Simulation summary

Compound, Symmetry, Method, DOS near E_F (about ±0.4 eV) [states/eV per atom]
Al2NiIr2MnZr2, "P-4m2, tetragonal", PBEsol, 0.580